{"compound": "ZrTi3N4", "space_group": "Cmmm", "method": "DFT (r2SCAN)", "volume [Å³/atom]": 10.2}
{"compound": "carbon ditelluride", "space_group": "I-42d", "method": "r2SCAN+rVV10", "volume [Å³/atom]": 24.6}
{"compound": "MgPa3O8", "space_group": "Pm-3m", "method": "hybrid DFT (HSE06)", "volume [Å³/atom]": 12.5}
{"compound": "chalcopyrite-type zinc silicon diphosphide", "system": "no spin", "method": "HSEsol", "volume [Å³/atom]": 18.7}